{"formula": "Sc₃AuN", "sg": "Imma", "case": "neutral N vacancy, N-rich regime", "xc": "r²SCAN", "formation energy [eV]": 4.5}